Calculated properties

crystal, case, theory, remark, magnitude of the difference between its faces' vacuum levels [eV]
a free-standing (011) film of 8 cation layers cut from monoclinic (P21/c) HfO2, with 3 HF taken up on each face per 37 Å² cell, PBEsol on r2SCAN+rVV10 geometries, not checked against measurements; sensitive to the arrangement of H, 0.00